Computed values

| compound | case | method | remark | energy change on ligand uptake [eV] |
|---|---|---|---|---|
| a-HfOF₂ | reaction Hf(acac)3* + F* + Sn(acac)2(g) → Hf(acac)4* + SnF(acac)(g) at a top Hf atom (originally bonded to 6 F), 1.39 nm² cell | rev-vdW-DF2//r2SCAN+rVV10 | not checked against measurements; a state may be metastable; crowded by its periodic images; one site of one small amorphous model | 0.59 |